Calculated properties

We ran DFT (r2SCAN) on Ac2Zr2O7 (space group Fd-3m) and found that its r2SCAN E_g w/o SOC is 4.75 eV. We ran DFT (r2SCAN) on orthorhombic BaZnOTe (space group Cmcm, no. 63) and found that its r2SCAN E_g w/o SOC is 1.93 eV. When tetragonal K₁₀O₃I₄ (space group I4/mmm, no. 139) is calculated with DFT (r2SCAN), the r2SCAN E_g w/o SOC is 1.72 eV. We ran DFT (r2SCAN) on IrTe8I5 (space group P-1) and found that its r2SCAN E_g w/o SOC is 1.06 eV. We ran DFT (r2SCAN) on K2SrNb6F18 (space group R-3) and found that its r2SCAN E_g w/o SOC is 1.64 eV. When triclinic BaSrLaBiO₆ (space group P1̄, no. 2) is calculated with DFT (r2SCAN), the r2SCAN E_g w/o SOC is 2.59 eV.